First-principles data

formula; space group; system; method; remark; result
vacancy-ordered double perovskite Cs2PdI6; -; -; PET-MAD-S 1.6+D3(BJ) (machine-learned potential); -; volume 39.6 Å³ per atom
HgZn3S4; P3m1; +1.5% (0001) biaxial strain; PET-OMat-S (machine-learned potential); -; "energy relative to the unstrained cell 3.356 meV/atom; mean in-plane stress, positive in tension 1.643 GPa"
Al3GaP4; P-43m; uniaxial ε_[001] = +1.5%, ε_⊥ = 0; SCAN; -; calculated band gap 1.90 eV
ZrNbTi2O8; C222; +0.8% (010) biaxial strain; DFT (PBE); -; "energy relative to the unstrained cell 1.137 meV/atom; mean in-plane stress, positive in tension 1.963 GPa"
BaCaCu2Se4; P4/mmm; -; MACE-MPA-0 (machine-learned potential); -; formation energy -0.97 eV per atom
Sr3SiS; P3m1; -; MACE-MPA-0 (machine-learned potential); without LO-TO splitting; highest zone-center phonon frequency 225 cm⁻¹
WReS2Se2; Pm; -; PBE+D3(BJ); -; density of states within about 0.4 eV of the Fermi level 0.181 states/eV per atom
half-Heusler TaFeSb; F-43m; -; LDA+SOC; -; mean electron effective mass 0.35 electron masses
Cu2SbBr; P3m1; at 0.5 GPa; PBE+D3(BJ); -; density of states within about 0.4 eV of the Fermi level 0.405 states/eV per atom
TiTaO4; Cmmm; -; r2SCAN meta-GGA; -; "density of states within about 0.2 eV of the Fermi level 0.441 states/eV per atom; spin polarisation near the Fermi level 72.30 %; largest spin moment on one atom 0.501 μB"
Zn4S3Se; P3m1; +1.5% (11-20) biaxial strain; HSE06@PBE; -; calculated band gap 2.50 eV
Al5P2As3; R3m; +0.5% (0001) biaxial strain; DFT (PBE); without LO-TO splitting; highest zone-center phonon frequency 439 cm⁻¹